First-principles data

PBEsol on rescaled r2SCAN geometries gives one N atom captured by the W monovacancy in tungsten carbide (space group P-6m2) (N with 5 W and 1 C neighbors, host C shifted to off-lattice positions) (remark: not checked against measurements) a binding energy of interstitial N to the vacancy (positive if they attract, without zero-point energy) of 4.61 eV and a binding energy of interstitial N to the vacancy (positive if they attract, with zero-point energy from r2SCAN) of 4.67 eV.
PBEsol on rescaled r2SCAN geometries predicts that N trapped at a vacancy of Ta in TaSi2 (space group P6222) (N next to 4 Si) (remark: not checked against measurements) has a binding energy of interstitial N to the vacancy (positive if they attract, without zero-point energy) of 1.00 eV and a binding energy of interstitial N to the vacancy (positive if they attract, with zero-point energy from r2SCAN) of 1.03 eV.